First-principles data

| Crystal | Case | Theory | Remark | Activation barrier from the adsorbed reactant [eV] |
|---|---|---|---|---|
| the reaction RhCl(CO)2* → RhCl(CO)* + CO* on Rh(111) precovered with 5.0 C2H5 per nm² | 1.01 nm² cell | optB88-vdW//rev-vdW-DF2 | the same calculation in rev-vdW-DF2 missed its lab check on clean surfaces' barriers; the layer rearranges into a higher form than its reference, and a lower one may exist; the saddle has no imaginary mode on a rigid slab | 0.07 |
| the reaction MoO2(acac)2* → MoO(acac)2* + O* on Mo(110) precovered with 1.1 acac per nm² | 1.75 nm² cell, acac: acetylacetonate | optB88-vdW//rev-vdW-DF2 | the same calculation in rev-vdW-DF2 missed its lab check on clean surfaces' barriers; the program warned about an electronic state; the saddle has no imaginary mode on a rigid slab; the search may have missed a lower arrangement of the layer | 0.40 |